Relaxed structures from a DFT study of Fe at the coincidence interface of Ru(0001) with Ti-terminated TiN(111)

They can include metastable forms and reference structures, such as a clean host or a free molecule. Learned potentials proposed many of the starting structures, and made any amorphous part.

A periodic cell (FeN39Ru95Ti52, net moment 2.5 μB), relaxed in r2SCAN with the first 42 atoms held:
187
Lattice="10.8172 0 0 -5.4086 9.368 0 5.4086 -3.1227 22.3658" pbc="T T T"
N 11.245 -1.65 18.346
N 12.058 1.209 18.323
N 4.123 1.935 18.346
N 9.988 3.342 18.346
N 8.332 -2.351 18.398
N 14.12 -0.964 18.357
N 6.186 -0.238 18.398
N 9.146 0.509 18.357
N 7.038 2.648 18.37
N 2.091 4.081 18.357
N 4.997 4.837 18.37
N 7.913 5.509 18.37
N 0.021 6.216 18.398
Ti 4.906 -1.505 19.528
Ti 7.875 -0.608 19.528
Ti 10.822 0.037 19.503
Ti 2.873 0.724 19.503
Ti 5.772 1.468 19.542
Ti 11.661 2.865 19.503
Ti 6.649 4.332 19.535
Ti 9.567 5.004 19.542
Ti 1.758 5.74 19.528
Ti 4.608 6.523 19.542
Ti 12.869 -2.195 19.551
Ti 8.705 2.208 19.551
Ti 3.782 3.613 19.551
Ru 5.323 3.512 21.736
Ru 8.022 3.593 21.736
Ru 6.603 5.89 21.736
Ru 10.685 -1.152 21.754
Ru 13.416 -1.059 21.762
Ru 3.972 1.2 21.754
Ru 6.758 1.179 21.762
Ru 9.415 1.167 21.762
Ru 12.058 1.209 21.77
Ru 2.526 3.518 21.762
Ru 10.7 3.578 21.754
Ru 3.865 5.813 21.762
Ru 9.325 6.002 21.762
Ru 8.022 -1.197 21.864
Ru 5.342 -1.083 21.864
Ru 1.175 5.907 21.864
Ru 5.274 0.405 1.533
Ru 7.972 0.436 1.54
Ru 6.635 2.764 1.522
Ru 9.354 2.781 1.549
Ru -0.087 5.106 1.533
Ru 2.609 5.131 1.533
Ru 5.295 5.123 1.523
Ru 8.006 5.104 1.523
Ru -1.463 7.426 1.532
Ru 1.237 7.454 1.504
Ru 3.931 7.48 1.533
Ru 2.585 0.4 1.586
Ru 10.68 0.445 1.586
Ru 1.263 2.781 1.587
Ru 3.949 2.761 1.551
Ru 6.634 7.452 1.551
Ru 6.636 -0.361 3.645
Ru 5.296 1.976 3.65
Ru 7.988 1.993 3.646
Ru -1.465 4.341 3.645
Ru 3.945 4.333 3.648
Ru 6.641 4.33 3.643
Ru -2.824 6.664 3.647
Ru -0.112 6.669 3.646
Ru 5.279 6.67 3.647
Ru 1.225 -0.363 3.674
Ru 3.944 -0.375 3.655
Ru 9.325 -0.352 3.651
Ru -0.122 2 3.676
Ru 2.599 1.983 3.675
Ru 1.248 4.346 3.656
Ru 2.583 6.678 3.653
Ru 2.584 0.413 5.798
Ru 5.29 0.424 5.819
Ru 7.983 0.436 5.821
Ru 10.681 0.432 5.792
Ru 1.238 2.774 5.796
Ru 3.959 2.763 5.817
Ru 6.642 2.774 5.816
Ru 9.338 2.79 5.805
Ru -0.123 5.118 5.82
Ru 2.595 5.112 5.821
Ru 5.29 5.102 5.823
Ru 7.981 5.112 5.821
Ru -1.482 7.442 5.821
Ru 3.927 7.446 5.813
Ru 6.623 7.437 5.817
Ru 1.23 7.45 5.812
Ru 3.923 -0.366 7.917
Ru 6.652 -0.357 7.933
Ru 9.325 -0.35 7.902
Ru 12.013 -0.364 7.886
Ru 2.602 1.968 7.883
Ru 5.316 1.972 7.943
Ru 8.014 1.998 7.935
Ru 10.693 2.013 7.891
Ru 1.241 4.328 7.909
Ru 3.944 4.3 7.933
Ru 9.334 4.356 7.931
Ru -0.137 6.678 7.939
Ru 5.26 6.653 7.936
Ru 7.955 6.678 7.938
Ru 6.636 4.325 7.96
Ru 2.576 6.661 7.955
Ru 2.522 0.376 9.974
Fe 7.982 0.49 10.025
Ru 10.63 0.495 9.987
Ru 1.291 2.754 9.966
Ru 5.279 0.342 10.077
Ru 3.964 2.653 10.072
Ru 6.686 2.761 10.102
Ru 9.437 2.872 10.074
Ru -0.052 5.146 10.064
Ru 2.584 5.073 10.073
Ru 5.263 5.069 10.1
Ru 7.961 5.148 10.095
Ru 1.216 7.441 10.06
Ru -1.508 7.46 10.078
Ru 3.843 7.511 10.087
Ru 6.51 7.488 10.078
Ti 5.02 -1.424 12.33
Ti 7.901 -0.752 12.32
Ti 10.848 -0.097 12.306
Ti 2.991 0.799 12.305
Ti 5.839 1.496 12.277
Ti 8.702 2.146 12.288
Ti 0.733 2.925 12.306
Ti 3.74 3.66 12.294
Ti 6.655 4.338 12.299
Ti 9.522 5.055 12.283
Ti 1.645 5.8 12.326
Ti 4.602 6.458 12.279
Ti 7.53 7.2 12.291
N 12.53 -0.467 13.442
N 10.384 1.647 13.436
N 2.467 2.447 13.437
N 9.568 -1.212 13.474
N 4.593 0.26 13.48
N 7.468 0.945 13.472
N 5.391 3.155 13.464
N 8.308 3.827 13.462
N 0.395 4.585 13.475
N 3.317 5.323 13.486
N 6.266 6.016 13.464
N -1.637 6.73 13.489
N 1.251 7.461 13.503
Ti 12.063 1.21 14.637
Ti 11.24 -1.676 14.672
Ti 3.332 -0.952 14.667
Ti 6.233 -0.231 14.676
Ti 9.147 0.486 14.66
Ti 4.152 1.941 14.672
Ti 7.055 2.638 14.67
Ti 9.975 3.364 14.67
Ti 2.073 4.097 14.665
Ti 4.99 4.832 14.678
Ti 7.919 5.525 14.677
Ti 0.006 6.247 14.679
Ti 2.911 6.986 14.682
N 12.904 -2.158 15.911
N 4.991 -1.435 15.934
N 7.897 -0.709 15.933
N 10.816 0.007 15.897
N 2.908 0.733 15.899
N 5.81 1.454 15.921
N 8.723 2.162 15.908
N 11.642 2.889 15.897
N 3.737 3.623 15.911
N 6.653 4.331 15.916
N 9.568 5.043 15.922
N 1.663 5.777 15.934
N 4.581 6.502 15.923
Ti 6.65 -1.913 17.198
Ti 9.565 -1.188 17.166
Ti 12.486 -0.469 17.151
Ti 4.565 0.248 17.167
Ti 7.471 0.971 17.161
Ti 10.392 1.678 17.15
Ti 2.483 2.419 17.153
Ti 5.387 3.14 17.157
Ti 8.315 3.832 17.155
Ti 0.414 4.569 17.167
Ti 3.33 5.302 17.161
Ti 6.251 6.023 17.158
Ti 9.152 6.722 17.163

A periodic cell (FeN39Ru95Ti52, net moment 1.9 μB), relaxed in r2SCAN with the first 42 atoms held:
187
Lattice="10.8172 0 0 -5.4086 9.368 0 5.4086 -3.1227 22.3658" pbc="T T T"
N 11.245 -1.65 18.346
N 12.058 1.209 18.323
N 4.123 1.935 18.346
N 9.988 3.342 18.346
N 8.332 -2.351 18.398
N 14.12 -0.964 18.357
N 6.186 -0.238 18.398
N 9.146 0.509 18.357
N 7.038 2.648 18.37
N 2.091 4.081 18.357
N 4.997 4.837 18.37
N 7.913 5.509 18.37
N 0.021 6.216 18.398
Ti 4.906 -1.505 19.528
Ti 7.875 -0.608 19.528
Ti 10.822 0.037 19.503
Ti 2.873 0.724 19.503
Ti 5.772 1.468 19.542
Ti 11.661 2.865 19.503
Ti 6.649 4.332 19.535
Ti 9.567 5.004 19.542
Ti 1.758 5.74 19.528
Ti 4.608 6.523 19.542
Ti 12.869 -2.195 19.551
Ti 8.705 2.208 19.551
Ti 3.782 3.613 19.551
Ru 5.323 3.512 21.736
Ru 8.022 3.593 21.736
Ru 6.603 5.89 21.736
Ru 10.685 -1.152 21.754
Ru 13.416 -1.059 21.762
Ru 3.972 1.2 21.754
Ru 6.758 1.179 21.762
Ru 9.415 1.167 21.762
Ru 12.058 1.209 21.77
Ru 2.526 3.518 21.762
Ru 10.7 3.578 21.754
Ru 3.865 5.813 21.762
Ru 9.325 6.002 21.762
Ru 8.022 -1.197 21.864
Ru 5.342 -1.083 21.864
Ru 1.175 5.907 21.864
Ru 5.277 0.405 1.533
Ru 7.976 0.434 1.535
Ru 6.638 2.764 1.522
Ru -0.084 5.106 1.534
Ru 2.612 5.13 1.531
Ru 5.298 5.123 1.522
Ru 8.01 5.104 1.524
Ru -1.459 7.425 1.533
Ru 1.24 7.454 1.512
Ru 3.934 7.482 1.535
Ru 2.589 0.399 1.585
Ru 10.68 0.443 1.587
Ru 1.266 2.781 1.585
Ru 3.952 2.76 1.551
Ru 9.357 2.78 1.555
Ru 6.637 7.452 1.555
Ru 6.642 -0.362 3.648
Ru 5.301 1.976 3.649
Ru 7.993 1.991 3.645
Ru -1.459 4.338 3.648
Ru 3.95 4.33 3.646
Ru 6.647 4.327 3.644
Ru -2.818 6.664 3.648
Ru 2.588 6.676 3.646
Ru 5.285 6.669 3.646
Ru 1.23 -0.364 3.67
Ru 3.952 -0.376 3.654
Ru 9.331 -0.353 3.667
Ru -0.116 2 3.672
Ru 2.604 1.983 3.672
Ru 1.253 4.346 3.655
Ru -0.104 6.67 3.65
Ru 2.594 0.412 5.795
Ru 5.301 0.418 5.825
Ru 8.002 0.43 5.811
Ru 10.684 0.427 5.787
Ru 1.248 2.775 5.793
Ru 3.963 2.762 5.813
Ru 6.651 2.772 5.821
Ru 9.342 2.786 5.813
Ru -0.113 5.115 5.821
Ru 2.601 5.108 5.821
Ru 5.296 5.1 5.821
Ru 7.99 5.109 5.817
Ru -1.473 7.441 5.82
Ru 6.63 7.435 5.813
Ru 1.241 7.452 5.828
Ru 3.934 7.456 5.812
Ru 3.935 -0.37 7.916
Fe 9.336 -0.361 7.908
Ru 12.018 -0.375 7.881
Ru 2.611 1.966 7.884
Ru 5.317 1.975 7.935
Ru 8.021 1.999 7.936
Ru 10.703 2.013 7.884
Ru 1.247 4.326 7.915
Ru 3.95 4.293 7.934
Ru 9.344 4.355 7.932
Ru -0.123 6.675 7.943
Ru 2.588 6.657 7.949
Ru 5.271 6.653 7.932
Ru 7.966 6.674 7.932
Ru 6.668 -0.356 7.952
Ru 6.647 4.324 7.959
Ru 10.636 0.462 9.931
Ru 2.536 0.367 9.97
Ru 1.292 2.746 9.968
Ru 5.278 0.343 10.069
Ru 8.035 0.443 10.087
Ru 3.967 2.65 10.076
Ru 6.686 2.771 10.09
Ru 9.431 2.847 10.067
Ru -0.048 5.14 10.074
Ru 2.589 5.07 10.074
Ru 5.273 5.057 10.091
Ru 7.97 5.145 10.097
Ru 1.235 7.443 10.066
Ru -1.493 7.453 10.078
Ru 3.886 7.515 10.061
Ru 6.536 7.473 10.065
Ti 5.015 -1.427 12.331
Ti 7.879 -0.74 12.328
Ti 10.837 -0.087 12.291
Ti 2.988 0.803 12.302
Ti 5.84 1.49 12.277
Ti 8.691 2.147 12.293
Ti 0.727 2.935 12.305
Ti 3.734 3.661 12.291
Ti 6.648 4.338 12.297
Ti 9.516 5.054 12.284
Ti 1.637 5.799 12.331
Ti 4.59 6.462 12.265
Ti 7.527 7.202 12.289
N 12.52 -0.463 13.431
N 10.378 1.651 13.427
N 2.462 2.45 13.435
N 9.565 -1.21 13.467
N 4.588 0.262 13.477
N 7.462 0.949 13.488
N 5.387 3.155 13.462
N 8.301 3.83 13.464
N 0.39 4.588 13.48
N 3.311 5.325 13.484
N 6.259 6.018 13.458
N -1.643 6.731 13.488
N 1.24 7.457 13.511
Ti 12.058 1.212 14.631
Ti 11.235 -1.672 14.663
Ti 3.324 -0.95 14.664
Ti 6.223 -0.233 14.683
Ti 9.146 0.486 14.66
Ti 4.149 1.943 14.671
Ti 7.048 2.644 14.676
Ti 9.971 3.364 14.67
Ti 2.071 4.098 14.666
Ti 4.984 4.835 14.674
Ti 7.913 5.526 14.675
Ti 0 6.248 14.682
Ti 2.91 6.988 14.679
N 12.9 -2.156 15.909
N 4.985 -1.435 15.935
N 7.895 -0.709 15.934
N 10.814 0.008 15.895
N 2.904 0.734 15.897
N 5.806 1.455 15.922
N 8.721 2.163 15.909
N 11.639 2.889 15.897
N 3.735 3.624 15.91
N 6.649 4.333 15.916
N 9.563 5.042 15.923
N 1.661 5.778 15.935
N 4.579 6.503 15.92
Ti 6.65 -1.913 17.199
Ti 9.564 -1.188 17.166
Ti 12.484 -0.469 17.15
Ti 4.563 0.248 17.168
Ti 7.471 0.971 17.161
Ti 10.391 1.679 17.15
Ti 2.481 2.419 17.152
Ti 5.385 3.14 17.157
Ti 8.314 3.833 17.156
Ti 0.411 4.569 17.168
Ti 3.329 5.302 17.161
Ti 6.25 6.024 17.155
Ti 9.15 6.723 17.163

A slab (FeN39Ru95Ti52, net moment 11 μB), relaxed in r2SCAN with the first 42 atoms held:
187
Lattice="10.8172 0 0 -5.4086 9.368 0 0 0 33.02" pbc="T T F"
N 9.146 0.509 12.517
N 1.241 1.209 12.483
N 4.123 1.935 12.506
N 7.038 2.648 12.53
N -0.829 3.342 12.506
N 2.091 4.081 12.517
N 4.997 4.837 12.53
N -2.904 5.509 12.53
N 5.836 7.718 12.506
N -2.106 8.404 12.517
N 0.021 6.216 12.559
N 2.923 7.017 12.559
N 0.777 9.129 12.559
Ti 0.005 0.037 13.664
Ti 2.873 0.724 13.664
Ti 5.772 1.468 13.702
Ti 8.705 2.208 13.712
Ti 0.844 2.865 13.664
Ti 3.782 3.613 13.712
Ti 6.649 4.331 13.696
Ti -1.25 5.003 13.702
Ti 1.758 5.74 13.688
Ti 4.608 6.523 13.702
Ti -3.357 7.173 13.712
Ti -0.503 7.863 13.688
Ti 2.466 8.76 13.688
Ru 1.241 1.209 15.93
Ru 3.972 1.2 15.915
Ru 6.758 1.179 15.923
Ru 9.415 1.167 15.922
Ru 2.525 3.518 15.922
Ru 5.323 3.512 15.897
Ru -0.117 3.578 15.915
Ru 8.022 3.593 15.897
Ru 3.865 5.813 15.923
Ru 6.602 5.89 15.897
Ru -1.492 6.002 15.923
Ru 5.276 8.216 15.915
Ru -2.811 8.309 15.922
Ru 1.175 5.907 16.024
Ru 2.613 8.171 16.024
Ru -0.067 8.285 16.024
Ti 10.809 0.005 6.502
Ti 2.908 0.729 6.502
Ti 5.818 1.448 6.502
Ti 8.728 2.169 6.501
Ti 0.822 2.892 6.502
Ti 3.737 3.613 6.501
Ti 6.649 4.332 6.499
Ti -1.256 5.054 6.502
Ti 1.656 5.774 6.506
Ti 4.568 6.492 6.502
Ti -3.335 7.213 6.501
Ti -0.422 7.934 6.506
Ti 2.487 8.654 6.506
N 4.569 0.247 7.621
N 7.478 0.968 7.621
N -0.425 1.689 7.616
N 2.49 2.412 7.616
N 5.4 3.132 7.617
N 8.313 3.849 7.617
N 0.41 4.572 7.621
N 3.322 5.296 7.621
N 6.236 6.013 7.617
N -1.669 6.731 7.621
N 1.241 7.454 7.625
N 4.152 8.175 7.621
N -3.75 8.894 7.616
Ti 9.142 0.491 8.827
Ti 1.241 1.209 8.82
Ti 4.154 1.928 8.829
Ti 7.062 2.649 8.828
Ti -0.838 3.372 8.829
Ti 2.078 4.093 8.827
Ti 4.987 4.816 8.828
Ti -2.917 5.53 8.828
Ti -0.003 6.252 8.836
Ti 2.905 6.977 8.836
Ti 5.816 7.695 8.829
Ti -2.088 8.41 8.827
Ti 0.822 9.133 8.836
N 10.809 0.006 10.068
N 2.907 0.728 10.068
N 5.812 1.45 10.08
N 8.722 2.166 10.074
N 0.824 2.892 10.068
N 3.738 3.619 10.074
N 6.649 4.332 10.078
N -1.254 5.047 10.08
N 1.66 5.777 10.089
N 4.573 6.498 10.08
N -3.329 7.209 10.074
N -0.421 7.93 10.089
N 2.484 8.656 10.089
Ti 4.563 0.242 11.334
Ti 7.467 0.97 11.332
Ti -0.428 1.68 11.322
Ti 2.484 2.419 11.322
Ti 5.387 3.138 11.324
Ti 8.314 3.835 11.324
Ti 0.417 4.569 11.334
Ti 3.329 5.304 11.332
Ti 6.246 6.022 11.325
Ti -1.666 6.72 11.332
Ti 4.151 8.183 11.334
Ti -3.742 8.895 11.322
Ti 1.241 7.454 11.361
Ru -0.112 2.003 18.045
Ru 2.601 1.983 18.044
Ru 6.647 4.332 18.03
Ru -4.181 9.01 18.046
Ru 5.324 1.983 18.055
Ru 8.02 2.008 18.055
Ru 1.228 4.332 18.072
Ru 3.949 4.305 18.056
Ru -1.474 4.361 18.055
Ru 2.587 6.647 18.11
Ru -2.844 6.682 18.055
Ru -0.134 6.69 18.12
Ru 5.275 6.653 18.056
Ru -1.461 9.024 18.072
Ru 1.264 9.026 18.109
Ru 3.949 9.007 18.074
Ru 1.239 1.209 20.157
Ru 3.946 1.216 20.168
Ru 6.66 1.222 20.174
Ru 9.358 1.213 20.168
Ru 2.592 3.542 20.167
Ru 5.301 3.547 20.167
Ru -0.122 3.551 20.174
Ru 7.999 3.556 20.165
Ru -1.484 5.896 20.176
Ru 1.232 5.886 20.195
Ru 3.95 5.876 20.174
Ru 6.64 5.89 20.165
Ru -2.824 8.238 20.173
Ru -0.114 8.245 20.195
Ru 2.601 8.231 20.2
Ru 5.299 8.227 20.17
Ru -0.112 1.992 22.332
Ru 2.588 1.988 22.325
Ru 5.294 1.988 22.333
Ru 8.002 1.992 22.33
Ru -1.467 4.333 22.327
Ru 1.236 4.328 22.325
Ru 3.939 4.329 22.334
Ru 6.647 4.333 22.321
Ru -2.824 6.678 22.327
Ru -0.117 6.674 22.338
Ru 2.591 6.674 22.327
Ru 5.293 6.675 22.33
Ru -4.172 9.018 22.332
Ru -1.472 9.019 22.325
Ru 1.239 9.019 22.327
Ru 3.944 9.017 22.334
Ru 1.236 1.209 24.472
Ru 3.938 1.213 24.47
Ru 6.649 1.213 24.468
Ru 9.352 1.208 24.47
Ru 2.589 3.547 24.47
Ru 7.995 3.548 24.468
Ru -0.116 3.553 24.474
Ru 5.294 3.552 24.461
Ru -1.457 5.899 24.455
Ru 1.225 5.899 24.46
Ru 3.946 5.894 24.467
Ru 6.642 5.893 24.468
Ru -2.817 8.235 24.473
Ru -0.116 8.222 24.461
Ru 2.588 8.234 24.476
Ru 5.295 8.237 24.471
Ru -0.116 1.99 26.52
Ru 2.591 1.992 26.513
Ru 5.296 1.99 26.511
Ru 7.999 1.991 26.514
Ru -1.485 4.319 26.511
Ru 1.251 4.32 26.509
Ru 3.94 4.335 26.51
Ru 6.648 4.333 26.511
Ru -2.838 6.666 26.51
Fe -0.114 6.676 26.53
Ru 2.609 6.665 26.509
Ru 5.297 6.673 26.514
Ru -4.171 9.015 26.519
Ru -1.468 9.037 26.51
Ru 1.242 9.038 26.509
Ru 3.943 9.016 26.519

A slab (FeN39Ru95Ti52, net moment 11.3 μB), relaxed in r2SCAN with the first 42 atoms held:
187
Lattice="10.8172 0 0 -5.4086 9.368 0 0 0 33.02" pbc="T T F"
N 9.146 0.509 12.517
N 1.241 1.209 12.483
N 4.123 1.935 12.506
N 7.038 2.648 12.53
N -0.829 3.342 12.506
N 2.091 4.081 12.517
N 4.997 4.837 12.53
N -2.904 5.509 12.53
N 5.836 7.718 12.506
N -2.106 8.404 12.517
N 0.021 6.216 12.559
N 2.923 7.017 12.559
N 0.777 9.129 12.559
Ti 0.005 0.037 13.664
Ti 2.873 0.724 13.664
Ti 5.772 1.468 13.702
Ti 8.705 2.208 13.712
Ti 0.844 2.865 13.664
Ti 3.782 3.613 13.712
Ti 6.649 4.331 13.696
Ti -1.25 5.003 13.702
Ti 1.758 5.74 13.688
Ti 4.608 6.523 13.702
Ti -3.357 7.173 13.712
Ti -0.503 7.863 13.688
Ti 2.466 8.76 13.688
Ru 1.241 1.209 15.93
Ru 3.972 1.2 15.915
Ru 6.758 1.179 15.923
Ru 9.415 1.167 15.922
Ru 2.525 3.518 15.922
Ru 5.323 3.512 15.897
Ru -0.117 3.578 15.915
Ru 8.022 3.593 15.897
Ru 3.865 5.813 15.923
Ru 6.602 5.89 15.897
Ru -1.492 6.002 15.923
Ru 5.276 8.216 15.915
Ru -2.811 8.309 15.922
Ru 1.175 5.907 16.024
Ru 2.613 8.171 16.024
Ru -0.067 8.285 16.024
Ti 10.809 0.005 6.503
Ti 2.908 0.73 6.503
Ti 5.818 1.448 6.502
Ti 8.728 2.169 6.502
Ti 0.822 2.892 6.503
Ti 3.737 3.613 6.502
Ti 6.649 4.332 6.499
Ti -1.256 5.054 6.502
Ti 1.656 5.774 6.507
Ti 4.567 6.493 6.502
Ti -3.335 7.213 6.502
Ti -0.422 7.934 6.507
Ti 2.487 8.654 6.507
N 4.569 0.247 7.622
N 7.478 0.968 7.622
N -0.425 1.689 7.617
N 2.49 2.412 7.617
N 5.4 3.132 7.618
N 8.313 3.849 7.618
N 0.41 4.572 7.622
N 3.322 5.296 7.622
N 6.236 6.013 7.618
N -1.669 6.731 7.622
N 1.241 7.454 7.625
N 4.152 8.175 7.622
N -3.75 8.894 7.617
Ti 9.142 0.491 8.828
Ti 1.241 1.209 8.821
Ti 4.154 1.928 8.829
Ti 7.062 2.649 8.828
Ti -0.838 3.372 8.829
Ti 2.078 4.093 8.828
Ti 4.987 4.816 8.828
Ti -2.917 5.53 8.828
Ti -0.004 6.252 8.836
Ti 2.904 6.978 8.836
Ti 5.816 7.695 8.829
Ti -2.088 8.41 8.828
Ti 0.822 9.133 8.837
N 10.809 0.006 10.068
N 2.907 0.728 10.068
N 5.812 1.45 10.081
N 8.722 2.166 10.074
N 0.824 2.892 10.068
N 3.738 3.619 10.074
N 6.649 4.332 10.078
N -1.254 5.047 10.08
N 1.66 5.777 10.089
N 4.572 6.498 10.081
N -3.33 7.209 10.074
N -0.422 7.93 10.089
N 2.484 8.656 10.089
Ti 4.563 0.242 11.334
Ti 7.467 0.97 11.332
Ti -0.428 1.68 11.323
Ti 2.484 2.419 11.323
Ti 5.387 3.137 11.324
Ti 8.314 3.835 11.324
Ti 0.417 4.57 11.334
Ti 3.329 5.304 11.332
Ti 6.247 6.022 11.325
Ti -1.666 6.72 11.332
Ti 4.151 8.183 11.334
Ti -3.742 8.895 11.323
Ti 1.241 7.454 11.361
Ru -0.113 2.003 18.043
Ru 2.602 1.983 18.044
Ru 6.647 4.332 18.031
Ru -4.182 9.011 18.045
Ru 5.325 1.984 18.056
Ru 8.019 2.008 18.055
Ru 1.228 4.333 18.076
Ru 3.948 4.306 18.061
Ru -1.474 4.361 18.061
Ru 2.585 6.646 18.114
Ru -2.844 6.682 18.054
Ru -0.134 6.689 18.113
Ru 5.275 6.652 18.055
Ru -1.461 9.025 18.072
Ru 1.263 9.026 18.115
Ru 3.948 9.007 18.072
Ru 1.238 1.209 20.155
Ru 3.947 1.216 20.168
Ru 6.659 1.222 20.177
Ru 9.357 1.213 20.166
Ru -0.122 3.549 20.168
Ru 2.591 3.542 20.166
Ru 5.301 3.547 20.168
Ru 7.999 3.557 20.168
Ru -1.485 5.897 20.174
Ru 1.23 5.887 20.211
Ru 3.95 5.876 20.174
Ru 6.641 5.889 20.165
Ru -2.825 8.238 20.166
Ru -0.116 8.245 20.194
Ru 2.601 8.231 20.194
Ru 5.299 8.228 20.167
Ru -0.112 1.991 22.329
Ru 2.588 1.988 22.329
Ru 5.293 1.99 22.33
Ru 8.002 1.992 22.331
Ru -1.465 4.336 22.33
Ru 1.236 4.33 22.318
Ru 3.937 4.33 22.331
Ru 6.646 4.333 22.319
Ru -2.824 6.678 22.332
Ru -0.116 6.672 22.32
Ru 2.587 6.671 22.323
Ru 5.292 6.675 22.332
Ru -4.174 9.019 22.33
Ru -1.471 9.018 22.33
Ru 1.238 9.016 22.33
Ru 3.945 9.017 22.33
Ru 1.237 1.209 24.473
Ru 3.94 1.21 24.472
Ru 6.645 1.208 24.463
Ru 9.351 1.209 24.471
Ru -0.119 3.554 24.467
Ru 2.59 3.555 24.467
Ru 5.292 3.553 24.463
Ru 7.998 3.553 24.463
Ru -1.468 5.889 24.465
Fe 1.236 5.894 24.471
Ru 3.941 5.89 24.465
Ru 6.645 5.894 24.47
Ru -2.821 8.237 24.472
Ru -0.112 8.236 24.47
Ru 2.586 8.236 24.47
Ru 5.295 8.236 24.473
Ru -0.112 1.998 26.513
Ru 2.587 1.998 26.512
Ru 5.304 1.998 26.513
Ru 7.989 1.997 26.513
Ru -1.478 4.327 26.501
Ru 1.236 4.334 26.501
Ru 3.95 4.329 26.501
Ru 6.647 4.323 26.513
Ru -2.812 6.673 26.514
Ru -0.114 6.675 26.502
Ru 2.587 6.672 26.501
Ru 5.29 6.673 26.514
Ru -4.17 9.015 26.517
Ru -1.461 9.012 26.512
Ru 1.238 9.025 26.5
Ru 3.939 9.01 26.512
